{"formula": "film of OsPt on amorphous ZrO2", "xc": "r2SCAN with HSE06 band edges", "remark": "a learned potential made the glass; doubtful", "p-type Schottky barrier [eV]": 3.11}